Calculated properties

| Compound | Symmetry | System | Method | Remark | Orientationally averaged effective hole mass (harmonic average) [m_e] |
|---|---|---|---|---|---|
| ordered Mg₀.₄Zn₀.₆O | Imm2, #44 | - | r2SCAN | - | 1.241 |
| TiSiC₂ | R3m, #160 | -1% (0001) biaxial strain | WC | - | 1.376 |
| K₂SeO | P6̄m2, #187 | - | PBE | doubtful | 2.260 |
| BaSrZr₂O₆ | Pmm2, #25 | - | r2SCAN | doubtful | 1.291 |